Computed values

With r2SCAN ΔSCF on r2SCAN+rVV10 geometries, we obtain for a surface Zr atom (bonded to 6 O, and to Cl of the adsorbate; 1.3 Å below the adsorbate-free surface's top heavy atom; one of 4 alike) beside reacted Si2Cl6 (split into Cl4Si2 (on O and Zr) and 2 × Cl (on Zr)) on clean (1̄11) face of ZrO₂ in the monoclinic phase (adsorbed at an areal density of 0.75/nm²) (remark: its lab check passed, but had no case like this; its calibration, in a metal, may not carry over; other products may be lower; less sure for a transition metal in a compound) a Zr 3d5/2 binding energy (referenced to the vacuum level of the adsorbate-free surface, calibrated to one measured line) of 186.72 eV.